First-principles data

| Formula | System | Method | Remark | Result |
|---|---|---|---|---|
| amorphous In-Ga-Zn-O (In:Ga:Zn = 3:1:1) | In atom (bonded to 5 O; 3.60 Å from the defect) at interstitial H (charge -1; as H on metal; nearest metals Zn at 1.6 Å, Zn at 1.7 Å, In at 2.6 Å, In at 2.7 Å and In at 3.5 Å) | HSE06 on r2SCAN geometries | such values missed their lab check, which had only other elements; a learned potential made the glass; usually not the lowest form at this charge; includes a lasting rearrangement of the glass | quadrupole coupling C_Q of ¹¹⁵In -295 MHz |
| splitting of SiH2CH2CHCH2* into CH2CHCH2* + SiH2* on the mixed cobalt/silicon-terminated CoSi2(110) surface | - | harmonic transition-state theory on RPBE//rev-vdW-DF2 | the barrier may be too low, as DFT didn't follow the whole path; a much lower path may exist | log10 of the forward rate constant in s⁻¹ (200 °C) 4.1; log10 of the forward rate constant in s⁻¹ (300 °C) 5.9; log10 of the forward rate constant in s⁻¹ (400 °C) 7.3; log10 of the backward rate constant in s⁻¹ (300 °C, per site at unit coverages) 7.3 |